## α-cristobalite SiO2(101) with 4.9 single silanols per nm², band of the antisymmetric deformation of CH3 bonded to Mo (2 modes per cell) at the reacting site after the step O-MoCl4* + AlMe3 → O-MoMeCl3* + AlMe2Cl (earlier: MoCl5 binds at O-H and loses Cl as HCl), 1.6 nm² cell
r2SCAN+rVV10 results
remark: not checked against measurements; the product may have lower forms
infrared intensity per cell for polarization perpendicular to the surface: 3.7 km/mol